Computed values

1. film of BO0.6N0.6 on 1L WS2: dielectric-dependent PBE0 (remark: a learned potential made the glass; this method failed its lab check) theoretical dielectric film band gap (E_g) 6.899 eV
2. film of Ga2Zr2O7 on GaN: dielectric-dependent PBE0 (remark: a learned potential made the glass) theoretical dielectric film band gap (E_g) 5.649 eV
3. amorphous Nb0.9In0.1O2.4 on 4H-SiC: dielectric-dependent PBE0 (remark: a learned potential made the glass) theoretical dielectric film band gap (E_g) 5.232 eV
4. film of GeO2 on 3C-SiC: dielectric-dependent PBE0 (remark: a learned potential made the glass; this method failed its lab check) theoretical dielectric film band gap (E_g) 6.645 eV
5. film of LaO1.29N0.14 on AlGaAs2: dielectric-dependent PBE0 (remark: a learned potential made the glass; this method failed its lab check) theoretical dielectric film band gap (E_g) 3.918 eV
6. film of Si0.9Hf0.1O2 on 3C-SiC: dielectric-dependent PBE0 (remark: a learned potential made the glass; this method failed its lab check) theoretical dielectric film band gap (E_g) 9.132 eV
7. film of Hf0.9Mg0.1O1.9 on Ge: dielectric-dependent PBE0 (remark: a learned potential made the glass; this method failed its lab check) theoretical dielectric film band gap (E_g) 5.992 eV
8. amorphous Nb0.9Al0.1O2.4 on GaN: dielectric-dependent PBE0 (remark: a learned potential made the glass) theoretical dielectric film band gap (E_g) 5.352 eV